Computed values

Pb₆SSeTe₄ (Cm) by r²SCAN+rVV10 → calculated Eg^dir 0.778 eV
Cu3NbS4 (I-42m), on the lattice of Cu3NbSe4 by AK13 → calculated Eg^dir 0.508 eV
CuVF6 (R-3) by mBJ → calculated Eg^dir 0.289 eV
C₅FeO₅ (C2/c), at 4.5 gigapascals by HSE06+D3(BJ) → calculated Eg^dir 4.716 eV
C22H12Se2 (P1) by mTASK → calculated Eg^dir 1.731 eV
AlTaO4 (Cmc21) by HSE06 hybrid DFT → calculated Eg^dir 4.775 eV
C10H8N6 (P21/c), +1.12% shear strain between [100] and [010] by r²SCAN+D3(BJ) → calculated Eg^dir 3.436 eV
C₃BrN (P2₁/m), at 2 gigapascals by r2SCAN meta-GGA → calculated Eg^dir 3.706 eV
YScSe₂O₆F₂ (Pm) by HSE06 hybrid DFT → calculated Eg^dir 5.302 eV
Mg₃ZnSe₂Te₂ (R3m) by HSE06 hybrid DFT → calculated Eg^dir 2.253 eV
Rb2PbF2I4 (I4/mmm) by DFT (PBEsol) → calculated Eg^dir 0.211 eV
BeMg3S2Se2 (R3m) by r2SCAN meta-GGA → calculated Eg^dir 3.183 eV
BaSrCu2O8 (P1) by LAK → calculated Eg^dir 1.070 eV
Ca₂CO₄ (Pnma), constrained to the Ca₂SiO₄ lattice by sX-LDA → calculated Eg^dir 4.632 eV
CS₂ (Pbcn), at 0.5 gigapascals by HSE06+D3 → calculated Eg^dir 3.900 eV, hole effective mass mh* harmonically averaged over directions 1.132 m₀
HgHfN2 (P3m1) by DFT (PBEsol) → calculated Eg^dir 0.337 eV
Li₂AgAsI₆ (R3̄) by HSE06 hybrid DFT → calculated Eg^dir 2.849 eV, hole effective mass mh* harmonically averaged over directions 0.626 m₀
C₄H₄O₂ (P2₁), +3% biaxial strain parallel to (001) by DD-RSH-CAM → calculated Eg^dir 7.609 eV
CsSbF₄ (C2), constrained to the CsAsF₄ lattice by HSE06 hybrid DFT → calculated Eg^dir 5.625 eV
Ga₅AlB₂N₈ (P3m1), at 12 gigapascals by TASK → calculated Eg^dir 3.960 eV
InWN₃ (Pmc2₁), +3% (001) biaxial strain, out-of-plane dimension fixed by DFT-LDA → calculated Eg^dir 0.973 eV
K5Br4I (C2/m) by HSE06 hybrid DFT → calculated Eg^dir 4.964 eV
Sr₂MgSe₃ (P3̄m1) by TASK → calculated Eg^dir 4.422 eV
thortveitite-type In₂Ge₂O₇ (C2/m) by r²SCAN-L → calculated Eg^dir 2.236 eV; vs measured: band gap 4.43 eV
SnHg₃Se₄ (I4̄2m), -1% strain applied along the [100] axis by HSE06 hybrid DFT → calculated Eg^dir 1.619 eV, elastic strain energy 0.174 meV atom⁻¹, uniaxial tensile stress (negative in compression) -0.175 GPa
Ca₂SbTaO₆ (R3̄), at 6 gigapascals by HSE06@PBE → calculated Eg^dir 2.319 eV
LaMoN₃ (Ama2) by GW (G0W0@r²SCAN) → calculated Eg^dir 1.869 eV, median of the optical transition energies 5.911 eV
MgPb₄S₃Se₂ (I4/mmm) by HISS+SOC → calculated Eg^dir 0.996 eV
CuAu-ordered Ga2PAs (P-4m2), -1% biaxial strain in the (001) plane by WC → calculated Eg^dir 0.969 eV; vs measured: GaP0.5As0.5 (alloy, F-43m): smallest direct gap 2.04 eV (polycrystal, 1e+17 carriers per cm³, 300 K, electroreflectance)
C₁₄H₄Br₁₀ (P1̄), at 1 gigapascals by DD-RSH-CAM → calculated Eg^dir 4.880 eV
Mg₂Zn₂SSe₃ (P4̄2₁m) by B3PW91 → calculated Eg^dir 3.372 eV, median of the optical transition energies 7.329 eV
MgWN₂ (P6₃/mmc), +2% biaxial strain parallel to (0001) by MN12-SX → calculated Eg^dir 2.446 eV